We ran mBEEF on trigonal HfS₅Sn₃Te₃ [P3m1, #156] (remark: doubtful: it includes the strain energy of another functional's geometry) and found that its E_f is -0.5 eV/atom.